Compound & Space group & System & Theory & Np Mössbauer shift δ (w.r.t. NpAl2) [mm/s] \\
\hline
Cs4NpO5 & I4 & 237Np Mössbauer spectrum & DFT-r2SCAN & -55 \\